Formula & Space group & System & Theory & Result \\
\hline
barium antimonate & P$\bar{3}$1m & - & hybrid DFT (HSE06) & computed band gap 4.66 eV \\
In2PAs & Pmn21 & +0.5% uniaxial strain along [100] & DFT (PBE) & lattice constant a 4.305 Å; lattice constant b 8.584 Å; lattice constant c 6.035 Å; density 4.997 g/cm³; mean distance to the nearest neighbour 2.600 Å; shortest distance from In to its first shell of neighbours 2.579 Å \\